## Li4AgCl5 (I4/mmm)
PW91 results
computed widest gap near the Fermi level: 2.022 eV
computed gap between filled and empty levels: 2.022 eV

## LiTi2S4 (Fd-3m), neutral Ti-on-Li antisite (Ti_Li), 28-atom simulation cell
GFN1-xTB (tight binding) results
density of states within about 0.4 eV of the Fermi level: 1.285 states/eV per atom

## HfVO4, slab model of the (110) surface, ~7 Å thick ({100} of the parent tetragonal lattice)
GGA-PBE results
remark: doubtful: the gap is so narrow that the bands may be crossed or inverted
computed band gap: 0.07 eV

## In2GaAsSb2 (P3m1), substitutional Se impurity at the Sb site (Se_Sb) (next to 1 Ga and 3 In), 1 out of 12
GGA-PBE results
remark: doubtful: it includes the strain energy of another functional's geometry
substitution energy: -0.66 eV

## Al3SbP2 (Cc), neutral Sb vacancy (V_Sb), 36-atom simulation cell
HSEsol results
computed widest gap near the Fermi level: 1.251 eV
computed gap between filled and empty levels: 0.000 eV

## ScSbSeTe2 (R3m), two-dimensional crystal, 2 monolayers
optB88-vdW results
remark: doubtful
ionization potential: 5.86 eV

## Mg2SnSiN4 (Pm)
GGA-PBE results
energy of mixing from MgSnN2 and MgSiN2 in the R3m structure: 21.19 meV/atom

## Si2TeS3 (C2)
SevenNet-l3i5 (machine-learned potential) results
transverse speed of sound in a polycrystal: 2.228 km/s
elastic Debye temperature: 246.9 K